DFT results

Cs2CuNbSe4 [Fddd], structure from r2SCAN with the rVV10 vdW correction / an optimally tuned hybrid with spin-orbit coupling / calculated band gap Eg: 3.19 eV
laurite (RuS2), geometry optimized with r2SCAN / PBE0 / calculated band gap Eg: 2.43 eV [measured: band gap 1.3 eV (pyrite, indirect, approximate, optical absorption)]